elpasolite Rb2NaAlF6 (metal: Na) was studied in r²SCAN, where its reduction limit against Na equals 0.17 V, its capacity for Na of the first step of reduction equals 293 mAh/g, its oxidation limit against Na equals 6.47 V and its capacity for Na of the first step of oxidation equals 80 mAh/g.
Na3MgNbO5 (C2, #5) (metal: Na) was studied in r²SCAN, where its reduction limit against Na equals 0.00 V, its capacity for Na of the first step of reduction equals 0 mAh/g, its oxidation limit against Na equals 2.90 V and its capacity for Na of the first step of oxidation equals 201 mAh/g.